Computed values

MgZn3Te4 (space group P-43m) / DFT-PBEsol / E_form -0.49 eV/atom
MgSc2Te4 (space group R-3m) / optB88-vdW / V/N 29.4 Å3/atom
TiCuPt3Al (space group Amm2) / SOGGA / E_form -0.69 eV/atom
Sr3CaAu6Ag2 (space group F222) / DFT-PBEsol / density of electronic states g(E) within roughly 0.4 eV on either side of the Fermi level 0.349 states/eV per atom
Mg4RhNi2Ag (space group R-3m) / PBEsol+DMFT / maximum long-time d-shell magnetic moment in the paramagnetic phase 0.090 μB / largest equal-time local magnetic moment of any d shell 0.922 μB / quasiparticle mass renormalisation 1.216
Tl2H4AsPO8 (space group C2) / DFT-r2SCAN / V/N 13.6 Å3/atom
sodalite-type Sr4Al6O12S / DFT-r2SCAN / Voigt–Reuss–Hill shear modulus 32.91 GPa / VRH-averaged elastic modulus E 88.00 GPa / elastic constant C11 123.4 GPa / elastic constant C12 73.16 GPa / elastic constant C44 39.42 GPa
Ba2AlBi5 (space group I4mm) / PET-OMat-S (machine-learned potential) / E_form -0.37 eV/atom
Hg2Cd3Se4Te (space group Imm2), (100) biaxial strain, ε = -2% / HSE12 / theoretical Eg^dir 0.804 eV
HfNbS4 (space group P-3m1) / HISS / density of electronic states g(E) within roughly 0.4 eV on either side of the Fermi level 0.276 states/eV per atom
In2PAs (space group P4/mmm) / GFN1-xTB (tight binding) / elastic constant C44 10.72 GPa / isotropic Poisson ratio (VRH) 0.319
Ag4Al5 (space group P-1) / HSE12s+SOC / density of electronic states g(E) within roughly 0.2 eV on either side of the Fermi level 0.261 states/eV per atom
FeNb2S6 (space group Cm), Cm ordered phase, 67% dissimilar pairs / HISS / theoretical band gap Eg 1.96 eV
MgBeSnPbAs4 (space group C2), C2 ordering / DFT-r2SCAN (remark: doubtful: the gap is so narrow that the bands may be inverted) / conduction-band effective mass 0.20 m_e
NaIn2I3 (space group Immm) / GAM / frequency of the lowest Γ-point optical mode (negative values denote imaginary frequencies) 24.77 1/cm / mean high-frequency relative permittivity 4.901 / long-wavelength refractive index n∞ averaged over polarisation directions 2.214
ScTi5N6 (space group C2/m) / PET-MAD-S 1.6 (machine-learned potential) / K0 240 GPa